compound  symmetry  method  remark  bulk/shear modulus ratio  longitudinal speed of sound [km/s]  shear-wave speed c_s [km/s]  average sound velocity [km/s]  Debye temperature [K]  minimum lattice thermal conductivity κ_min [W/(m·K)]  experimental value
GaIrRuHf  F-43m, no. 216  r²SCAN  -  2.00  5.13  2.81  3.13  376  0.97  -
In4MnCuS8  R3m, no. 160  r²SCAN  metallic, and in good metals electrons carry most of the heat  3.19  4.82  2.26  2.55  274  0.68  -
In4Rh2Y5  Pbam, no. 55  r²SCAN  metallic, and in good metals electrons carry most of the heat  1.88  4.26  2.37  2.64  273  0.60  -
ZnRuLa4  F-43m, no. 216  r²SCAN  metallic, and in good metals electrons carry most of the heat  3.75  3.05  1.35  1.53  149  0.34  -
W4VSi3  I4/mcm, no. 140  r²SCAN  metallic, and in good metals electrons carry most of the heat  1.92  6.01  3.33  3.71  459  1.2  -
BiPd5  Cmmm, no. 65  r²SCAN  metallic, and in good metals electrons carry most of the heat  3.94  4.08  1.78  2.01  235  0.66  -
Y4Co4Ga  C2/m  r²SCAN  metallic, and in good metals electrons carry most of the heat  2.83  4.33  2.12  2.38  263  0.66  -
Hf3Zr2  Cmcm  r²SCAN  metallic, and in good metals electrons carry most of the heat  1.95  4.10  2.26  2.52  264  0.60  -
Sn3Zr5Ge  P6_3/mcm, no. 193  r²SCAN  metallic, and in good metals electrons carry most of the heat  1.51  5.38  3.19  3.53  378  0.85  -
ZnCo2Fe  P4/mmm, no. 123  r²SCAN  metallic, and in good metals electrons carry most of the heat  1.80  5.98  3.38  3.76  495  1.4  -
AgMgP2O7  C2  r²SCAN  -  2.04  6.79  3.70  4.13  546  1.6  -
RuCoBaGe2  I-4m2, no. 119  r²SCAN  metallic, and in good metals electrons carry most of the heat  1.52  4.13  2.45  2.71  295  0.67  -
Ni4HfSc2Ge2Si2  Immm, no. 71  r²SCAN  metallic, and in good metals electrons carry most of the heat  1.53  6.26  3.70  4.09  502  1.3  -
Ga2CuSeS3  P1, no. 1  r²SCAN  -  2.39  3.82  1.98  2.22  238  0.57  -
Cu2Sr2TeSF2  P4mm, no. 99  r²SCAN  -  2.33  4.29  2.24  2.51  281  0.69  -
V10BaO15  Cmce, no. 64  r2SCAN+U  -  1.91  7.52  4.17  4.65  626  1.8  -
LaPdAuSn  P-3m1  r²SCAN  metallic, and in good metals electrons carry most of the heat  3.38  3.47  1.60  1.80  188  0.46  -
SnGa3Co4  R-3m, no. 166  r²SCAN  metallic, and in good metals electrons carry most of the heat  2.23  5.33  2.82  3.15  404  1.1  -
PdK2C2  P-3m1, no. 164  r²SCAN  -  2.32  4.51  2.36  2.64  273  0.62  -
GaNi2Er6  Immm, no. 71  r²SCAN  metallic, and in good metals electrons carry most of the heat  2.33  3.32  1.73  1.94  202  0.46  -
MgIrSi  Pnma  r²SCAN  metallic, and in good metals electrons carry most of the heat  2.31  5.35  2.80  3.14  376  0.99  -
GaAuO2  R-3m, no. 166  r²SCAN  -  2.98  5.01  2.41  2.71  353  1.0  -
Cr(N2H5)2(SO4)2  P-1  r2SCAN+rVV10  -  2.36  5.43  2.82  3.16  461  1.5  -
clathrate-I Na4Si23  -  r²SCAN  metallic, and in good metals electrons carry most of the heat  1.65  8.10  4.69  5.20  574  1.3  Debye temperature 542 K (clathrate type-I, calorimetric, heat capacity)